Calculated properties

GAM gives a neutral W antisite on the Ru site (site 1 of 3) in orthorhombic WMo₂Ru₅ (Fmm2) (32-atom simulation cell, with respect to the elemental phases) (remark: doubtful: it includes the strain energy of another functional's geometry) a formation energy of 1.03 eV.
r2SCAN+D3(BJ) predicts that a neutral Cl interstitial in Ti2Cl3Br3 (P-62m) (24-atom cell, from the pure elements) has a formation energy of 0.33 eV.
r²SCAN gives a neutral Rh antisite on the Pd site in tetragonal RhPdZnGa (P4mm) (32-atom simulation cell, with respect to the elemental phases) a formation energy of -0.22 eV.
PET-OMAD-S (machine-learned potential) gives a neutral vacant In site (5-fold site) in tetragonal Sr₂CaPd₄In₃ (P4̄m2) (30-atom simulation cell, with respect to the elemental phases) a formation energy of 1.30 eV.
HSE06 predicts that a neutral vacant Sr site (site 2 of 2) in monoclinic Sr₂CaPbSe₄ (P2/m) (32-atom simulation cell, with respect to the elemental phases) (remark: doubtful: it includes the strain energy of another functional's geometry) has a formation energy of 7.15 eV.
PET-MAD-S 1.6 (machine-learned potential) gives neutral interstitial B in orthorhombic ZrIrGa₂ (Cmcm) (32-atom simulation cell, with respect to the elemental phases) (remark: doubtful) a formation energy of 1.95 eV.
PBEsol gives a neutral vacant Sn site in tetragonal RuZnSn₄ (I4/mcm) (24-atom simulation cell, with respect to the elemental phases) a formation energy of 1.15 eV.
BEEF-vdW gives a neutral vacant As site (next to 3 Al and 1 Ga) in orthorhombic GaAl₂As₃ (Cmc2₁) (72-atom simulation cell, with respect to the elemental phases) (remark: doubtful: it includes the strain energy of another functional's geometry) a formation energy of 3.37 eV.
HSE06 predicts that a neutral vacant Nb site (next to 8 Nb) in tetragonal Nb₃Mo (P4/mmm) (molybdenum-rich, 32 atoms/cell) (remark: doubtful: it includes the strain energy of another functional's geometry) has a formation energy of 2.62 eV.
rVV10 predicts that neutral interstitial H in trigonal Hf₂TiSnS₈ (P3m1) (36-atom simulation cell, with respect to the elemental phases) has a formation energy of 0.65 eV.
PBEsol gives a neutral vacant Sn site (site 2 of 2) in tetragonal MgSn₃ (I4/mmm) (magnesium-rich, 32 atoms/cell) a formation energy of 0.38 eV.
LDA predicts that a neutral Te antisite on the Se site in trigonal SrAg₂SeTe (P3m1) (30-atom simulation cell, with respect to the elemental phases) (remark: doubtful: it includes the strain energy of another functional's geometry) has a formation energy of 0.26 eV.
PBEsol+D3(BJ) gives a neutral vacant Te site (site 1 of 12) in triclinic BiInSb₆Te₁₂ (P1) (40-atom simulation cell, with respect to the elemental phases) (remark: doubtful: it includes the strain energy of another functional's geometry) a formation energy of 1.96 eV.
LDA gives a neutral Al antisite on the Sb site in monoclinic Al₈P₃As₄Sb (Pm) (64-atom simulation cell, with respect to the elemental phases) (remark: doubtful: it includes the strain energy of another functional's geometry) a formation energy of 1.98 eV.
LDA gives a neutral vacant Ag site (site 2 of 2) in tetragonal Ag₂HgGeTe₄ (I4̄) (32-atom simulation cell, with respect to the elemental phases) a formation energy of 0.39 eV.
HSE06 predicts that a neutral vacant Rb site in orthorhombic Rb₂PbTe₂ (Ibam) (30-atom simulation cell, with respect to the elemental phases) (remark: doubtful: it includes the strain energy of another functional's geometry) has a formation energy of 2.20 eV.
r2SCAN+SOC gives neutral interstitial He in tetragonal Rh₂CuSi (P4/mmm) (32-atom simulation cell, with respect to the elemental phases) (remark: doubtful: it includes the strain energy of another functional's geometry) a formation energy of 4.12 eV.
PET-OMAD-S (machine-learned potential) predicts that a neutral vacant Ga site (site 2 of 2) in monoclinic MgAg₅Ga₆ (C2/m) (36-atom simulation cell, with respect to the elemental phases) has a formation energy of 0.35 eV.
LDA predicts that a neutral Ti interstitial in hexagonal TiMo₃Se₈ (P6̄m2) (36-atom simulation cell, with respect to the elemental phases) (remark: doubtful: it includes the strain energy of another functional's geometry) has a formation energy of -0.86 eV.
r²SCAN predicts that a neutral Cs vacancy in CsCrSe2 (R-3m) (52-atom cell, from the pure elements) has a formation energy of 1.86 eV.
r²SCAN predicts that a neutral vacant Se site (site 2 of 2) in tetragonal Y₄SiSe₃ (I4/mmm) (32-atom simulation cell, with respect to the elemental phases) has a formation energy of 4.67 eV.
PBEsol+D3(BJ) predicts that a neutral S antisite on the Se site (site 3 of 4) in monoclinic Zn₃SSe₂ (Cm) (36-atom simulation cell, with respect to the elemental phases) (remark: doubtful: it includes the strain energy of another functional's geometry) has a formation energy of -0.62 eV.
r²SCAN predicts that a neutral vacant Pd site in rhombohedral Pd₃Tl₂Se₂ (R3̄m) (28-atom simulation cell, with respect to the elemental phases) has a formation energy of 0.65 eV.
HSE06 predicts that a neutral Mo antisite on the Ta site in hexagonal TaNbMo₄P₆ (P6̄m2) (48-atom simulation cell, with respect to the elemental phases) (remark: doubtful: it includes the strain energy of another functional's geometry) has a formation energy of 0.63 eV.